{"compound": "CrB-type nickel monoboride", "method": "revPBE", "E_f [eV per atom]": -0.23, "experiment": "formation enthalpy = -46.4 kJ/mol (orthorhombic, 298 K)"}
{"compound": "sodium hydride (NaH)", "space_group": "Fm3̄m, cubic", "method": "PBE+D3", "E_f [eV per atom]": -0.26, "experiment": "formation enthalpy = -56.3 kJ/mol (rock-salt, 298 K)"}
{"compound": "ytterbium(II) chloride (YbCl₂)", "space_group": "Pbca, orthorhombic", "method": "vdW-DF2", "E_f [eV per atom]": -2.55, "experiment": "formation enthalpy = -191.1 kcal/mol, or -2.762 eV/atom (298 K)"}
{"compound": "rock-salt lead sulfide", "method": "revTPSS", "E_f [eV per atom]": -0.54, "experiment": "formation enthalpy = -98 kJ/mol (rock-salt)"}
{"compound": "chalcopyrite copper aluminum disulfide", "space_group": "I4̄2d, tetragonal", "method": "PBE", "E_f [eV per atom]": -0.82}
{"compound": "cadmium orthosilicate (Cd₂SiO₄)", "space_group": "Fddd, orthorhombic", "method": "LDA", "E_f [eV per atom]": -2.10}
{"compound": "molybdenum pentafluoride (MoF₅)", "space_group": "C2/m, monoclinic", "method": "B3LYP", "remark": "it relaxed far from the starting structure", "E_f [eV per atom]": -2.71, "experiment": "formation enthalpy = -1385 kJ/mol"}
{"compound": "langasite-type STGS", "method": "PBE", "E_f [eV per atom]": -2.66}